DFT results

* zinc blende GaAs (space group F-43m), +2.4% uniaxial strain along [110]: PET-OMAD-S (machine-learned potential) strain energy 3.836 meV per atom, σ (uniaxial, tension positive) 2.211 GPa
* B2PSb (space group R3m), +3% uniaxial strain along [0001], other dimensions held: MACE-MPA-0 (machine-learned potential) strain energy 9.684 meV per atom, σ (uniaxial, tension positive) 6.630 GPa
* ZrO2 (space group P42/nmc), +3% uniaxial strain along [110]: rigid-ion Morse (force field) (remark: doubtful) strain energy 18.91 meV per atom, σ (uniaxial, tension positive) 18.13 GPa
* antifluorite Be₂C, +1.6% uniaxial strain along [111]: optB86b-vdW strain energy 2.312 meV per atom, σ (uniaxial, tension positive) 6.712 GPa
* CaC2-type BaO₂, +4.5% shear strain between [110] and [001]: PET-MAD-S 1.6 (machine-learned potential) strain energy 3.366 meV per atom, shear component of the stress tensor 1.482 GPa
* SiSn (space group P-6m2), +2.25% biaxial strain in the (0001) plane: r²SCAN strain energy 12.81 meV per atom, average of the two in-plane principal stresses (tension taken as positive) 3.236 GPa
* rhombohedral Al₄C₃, -2.4% biaxial strain in the (0001) plane: PET-OMat-S (machine-learned potential) strain energy 18.64 meV per atom, average of the two in-plane principal stresses (tension taken as positive) -11.15 GPa
* B1 LiCl, -1.5% biaxial strain in the (110) plane: r²SCAN strain energy 1.984 meV per atom, average of the two in-plane principal stresses (tension taken as positive) -1.239 GPa
* cristobalite-type BPO₄ (space group I-4), +2% biaxial strain in the (100) plane: MACE-MPA-0+D3(BJ) (machine-learned potential) strain energy 5.043 meV per atom, average of the two in-plane principal stresses (tension taken as positive) 3.695 GPa
* wurtzite AlN, -1.5% uniaxial strain along [11-20]: MEAM (force field) strain energy 1.473 meV per atom, σ (uniaxial, tension positive) -3.119 GPa
* Ge₃Si (space group P3m1), -3% biaxial strain in the (0001) plane: PBE+D3(BJ) strain energy 24.41 meV per atom, average of the two in-plane principal stresses (tension taken as positive) -6.239 GPa
* Mo (space group Im-3m), +1.5% shear strain between [001] and [110]: WC (remark: doubtful) strain energy 1.292 meV per atom
* CuAu-ordered Ga₂PAs (space group P-4m2), +1.5% biaxial strain in the (001) plane: PET-MAD-S 1.6+D3(BJ) (machine-learned potential) strain energy 3.375 meV per atom, average of the two in-plane principal stresses (tension taken as positive) 1.677 GPa
* 3C-SiC (space group F-43m), +4.5% uniaxial strain along [111], other dimensions held: vdW-DF-cx strain energy 33.26 meV per atom, σ (uniaxial, tension positive) 21.42 GPa
* InAlO₃ (space group R3m), +2.4% biaxial strain in the (0001) plane: PW91 strain energy 12.23 meV per atom, average of the two in-plane principal stresses (tension taken as positive) 6.804 GPa
* w-BN (space group P63mc), -3.6% biaxial strain in the (10-10) plane, other dimensions held: PBEsol strain energy 55.12 meV per atom, average of the two in-plane principal stresses (tension taken as positive) -44.86 GPa
* Al₂BP₃ (space group I-4m2), +0.5% uniaxial strain along [100]: PET-OMat-S (machine-learned potential) strain energy 0.181 meV per atom, σ (uniaxial, tension positive) 0.718 GPa
* cubic InP (space group F-43m), -2% biaxial strain in the (110) plane: Vashishta (force field) strain energy 7.788 meV per atom, average of the two in-plane principal stresses (tension taken as positive) -2.454 GPa
* cubic LuH₂, +1.5% biaxial strain in the (001) plane: PET-MAD-S 1.6 (machine-learned potential) strain energy 3.103 meV per atom, average of the two in-plane principal stresses (tension taken as positive) 3.172 GPa
* B1 BaSe, +1.5% biaxial strain in the (001) plane: MS2 strain energy 4.618 meV per atom, average of the two in-plane principal stresses (tension taken as positive) 1.338 GPa
* beta-cristobalite SiO2 (space group I-42d), +3% biaxial strain in the (001) plane: PET-OMAD-S (machine-learned potential) strain energy 3.316 meV per atom, average of the two in-plane principal stresses (tension taken as positive) 1.131 GPa
* MgZnO₂ (space group R-3m), +0.75% biaxial strain in the (11-20) plane: PET-OMAD-S (machine-learned potential) strain energy 1.096 meV per atom, average of the two in-plane principal stresses (tension taken as positive) 2.475 GPa
* hexagonal MoP, -1% uniaxial strain along [11-20]: PET-OMAD-S (machine-learned potential) strain energy 0.895 meV per atom, σ (uniaxial, tension positive) -2.130 GPa
* rock salt KF, +2% biaxial strain in the (001) plane, other dimensions held: PBEsol+D3(BJ) strain energy 4.365 meV per atom, average of the two in-plane principal stresses (tension taken as positive) 1.850 GPa